Computed values

formula, space group, case, theory, strain normal to the (0001) plane [%]
Ga2NAs, P3m1, +0.5% biaxial strain in the (0001) plane, r²SCAN, -0.232
HfZr₃Se₆Te₂, "P3m1, trigonal", (0001)-plane biaxial strain: +1.5%, r²SCAN+D3(BJ), -0.771
BaIrNiCu, "R3m, rhombohedral", (0001)-plane biaxial strain: +1.6%, r²SCAN, -0.573
ZrV₂S₄Se₂, "P3̄m1, trigonal", (0001)-plane biaxial strain: -0.75%, rVV10, 0.548
2H-YCuO₂, -, (0001)-plane biaxial strain: +0.5%, r²SCAN, -0.324
HfNiP, "P6̄m2, hexagonal", (0001)-plane biaxial strain: -1.2%, r²SCAN, 1.115
SnGe5C2, R3m, +1.5% biaxial strain in the (0001) plane, r²SCAN, -0.430
beryllium sulphide, "P3̄m1, trigonal", (0001)-plane biaxial strain: -3%, HSE06+D3, 0.602
In₆NP₄As, "R3, rhombohedral", (0001)-plane biaxial strain: +1%, r²SCAN, -0.559
GaAl₂BP₄, "R3m, rhombohedral", (0001)-plane biaxial strain: +1.2%, r²SCAN, -0.515
MgCdSSe, "R3m, rhombohedral", (0001)-plane biaxial strain: -1.5%, r²SCAN, 1.230
Te2Se, R3m, -1.2% biaxial strain in the (0001) plane, r²SCAN+D3(BJ), 0.934
BaCdOSe, "P6₃mc, hexagonal", (0001)-plane biaxial strain: +0.75%, r²SCAN, -0.843
Ti₆N, "P3̄1m, trigonal", (0001)-plane biaxial strain: +1%, r²SCAN, -0.584
NaAg₂InCl₆, "R3, rhombohedral", (0001)-plane biaxial strain: -1.5%, r²SCAN, 2.007
InGaBP₃, "P3m1, trigonal", (0001)-plane biaxial strain: +0.5%, HSE, -0.217